Simulation summary

We ran r2SCAN on SrOsO₅ in Cc and found that its calculated VBM–CBM gap is 1.83 eV. When Pr₈B₇Cl₇ in P-1 is calculated with HSE06 (remark: 4f levels left out), the calculated VBM–CBM gap is 0.00 eV. We ran r2SCAN on NbNiCuZn in F-43m and found that its calculated VBM–CBM gap is 0.00 eV. When TiNbN in Pmmn is calculated with HSE06, the calculated VBM–CBM gap is 0.00 eV.